crystal  symmetry  case  method  remark  result
monoclinic TaPt5  C2/m, no. 12  (110) facet, 14.1 Å film  r²SCAN  -  density of states within about 0.2 eV of the Fermi level 0.606 states/eV per atom
ThZn4  I4/mmm  Al substituting for Zn (4-fold site), 1 in 20  HSE  -  substitution energy -0.46 eV
rhombohedral Sr3GeN3  R-3, no. 148  phosphorus replacing germanium (PGe), 1 in 6  r²SCAN  -  substitution energy -1.69 eV
MgGaAs  C2  (100) surface, 7.4 Å film  HSE  -  theoretical smallest direct gap 0.638 eV
tetragonal UBiTe  P4/nmm, no. 129  (100) facet, 10.9 Å film  PBEsol+D4  -  net moment 0.87 μB per atom
monoclinic Cu2ZnSnSeTe3  Cm, no. 8  -  mBEEF  -  density of states within about 0.4 eV of the Fermi level 0.133 states/eV per atom
H4NI  P4/nmm  -  PET-MAD-S 1.6+D3(BJ) (machine-learned potential)  -  shear modulus (Hill average) 7.41 GPa; Young's modulus (Hill average) 19.04 GPa; elastic constant C11 27.87 GPa; elastic constant C12 4.47 GPa; elastic constant C13 12.42 GPa; elastic constant C33 18.35 GPa
tetragonal Ta2WCu  P4/mmm, no. 123  -  GGA-PBEsol  -  volume 15.7 Å³ per atom
triclinic MgZn3Ga2P2N8  P1, no. 1  -  HSE  -  mean electron mass 0.32 electron masses
orthorhombic Fe3Ni4  Immm, no. 71  -  GGA-PBEsol  -  volume 10.7 Å³ per atom
LiLuTe2  R-3m  (11-20) surface, 6.3 Å film  HSE  -  theoretical smallest direct gap 1.502 eV
monoclinic Fe2Pt4Ni3  C2/m, no. 12  -  EAM (force field)  -  volume 12.4 Å³ per atom
tetragonal Ti2MoAl5  P4/mmm, no. 123  neutral vacancy on the molybdenum sublattice (VMo), 32-atom cell  r²SCAN+SOC  -  density of states within about 0.4 eV of the Fermi level 0.573 states/eV per atom
orthorhombic CaAgGe2  Pnma, no. 62  (001) facet, 11.1 Å film  LDA  -  density of states within about 0.2 eV of the Fermi level 0.300 states/eV per atom
monoclinic Ca2ZnNAs  P21/m, no. 11  (010) facet, 3.8 Å film  HSE  -  ionization potential 3.04 eV
triclinic Cu4NiSi2S7  P1, no. 1  -  GGA-PBEsol  -  lattice constant a 5.200 Å; lattice constant b 6.256 Å; lattice constant c 8.061 Å
rhombohedral NaLuSe2  R-3m, no. 166  (11-20) facet, 10.0 Å film  AM05  doubtful: it includes the strain energy of another functional's geometry  surface energy 0.79 J/m²
spinel zinc gallate  -  hafnium replacing zinc (HfZn), 1 in 8  r²SCAN  -  lattice constant a 8.413 Å; mean distance from the doped site to its 4 nearest neighbours 1.960 Å; change in volume per atom 3.081 %
rhombohedral ordered Cd0.375Zn0.625Te  R3m, no. 160  neutral vacancy on the tellurium sublattice (VTe) (site 1 of 8), 48-atom cell, from the pure elements  PET-OMat-S+D3(BJ) (machine-learned potential)  -  defect formation energy 3.03 eV
ZnGa2GeO6  P-3m1  neutral O vacancy (next to 3 Ga), 40-atom cell  r²SCAN  -  mean outward shift of the defect site's first shell of neighbours -0.105 Å; largest shift of a host atom 0.106 Å
tetragonal BaMnFeAs2  I-4m2, no. 119  -  PET-OMat-S (machine-learned potential)  doubtful: it relaxed to a cell whose proportions differ from the given one's by over 8%  shear modulus (Hill average) 37.30 GPa; Young's modulus (Hill average) 89.79 GPa; elastic constant C11 99.87 GPa; elastic constant C12 8.24 GPa; elastic constant C13 37.68 GPa; elastic constant C33 90.59 GPa
tetragonal SrIrBN  P4/nmm, no. 129  -  r²SCAN  -  volume 14.3 Å³ per atom
tetragonal Sc5SbTe4  I4/m, no. 87  -  r²SCAN+rVV10  -  density of states within about 0.2 eV of the Fermi level 0.671 states/eV per atom
cubic Sr3Ni4Ge4  I-43m, no. 217  neutral germanium on the nickel site (GeNi), 33-atom cell  r²SCAN  -  density of states within about 0.4 eV of the Fermi level 0.541 states/eV per atom